First-principles data

titanium nitride (TiN) (Fm-3m), ordered alloy formed by replacing 1 out of every 8 N atoms with P, neutral Ti8N7P cell of symmetry Fm-3m by DFT (r2SCAN) (remark: good to about 1 Å³) => misfit volume per P solute atom with respect to the pure host 12.1 Å^3